Simulation summary

Calculations on the (11-20) surface of NaYS2 in R-3m (9.8 Å film) with GGA-PBEsol yield a surface energy of 0.9 J/m2.